Calculated properties

r2SCAN shifted to the HSE06 gap gives MgHfNi2Bi2 [I-42d] a theoretical absorption onset relative to the band gap of 0.17 eV, a lowest photon energy with direct absorption coefficient α_dir ≥ 10 μm⁻¹ of 0.84 eV, a linear absorption coefficient (direct transitions, 589 nm) of 44 per μm and a η_max of an ideal 0.5 μm thick solar cell (direct transitions only) of 2.1 %.
r2SCAN predicts that Ti₂AlSi₃ [No. 38] has a reflectivity for light of wavelength 450 nm of 51 %, a reflectivity for light of wavelength 550 nm of 49 %, a reflectivity for light of wavelength 633 nm of 50 % and a reflectivity for light of wavelength 650 nm of 51 %.
r2SCAN gives SrCuZn2 [R3m] a shear modulus of 23.0 GPa, a Young's modulus E of 60.2 GPa, a ν of 0.31, a D_calc of 5.41 g/cm3, a bulk modulus under hydrostatic loading of 50.3 GPa and a universal anisotropy index (5G_V/GR + KV/KR − 6) of 3.3.
r2SCAN gives PtAu2Ga2Sn2 [C2/m] a real relative permittivity (n² − k²) at 633 nm of -11 and an imaginary part of the dielectric function at 633 nm of 22.
r2SCAN predicts that cubic antiperovskite Mn₃InN has an abs. cross section per particle volume (small sphere in water, 400–700 nm) of 17 μm²/μm³ and an abs. cross section per particle volume (small sphere in water, 700–1350 nm) of 8.0 μm²/μm³.
r2SCAN predicts that ScHf₂Al₂ [No. 127] has an interband ε2 at 3 eV of 11 and an interband ε2 at 5 eV of 8.5.
r2SCAN gives CaRhAl₄Si₂ [No. 123] a reflectivity for light of wavelength 450 nm of 51 %, a reflectivity for light of wavelength 550 nm of 51 %, a reflectivity for light of wavelength 633 nm of 51 % and a reflectivity for light of wavelength 650 nm of 51 %.
r2SCAN predicts that WRu₅Si₄ [No. 123] has a principal component of the electric field gradient at the tungsten site of 10.1 ×10²¹ V/m² and an asymmetry parameter η of the W EFG tensor of 0.00.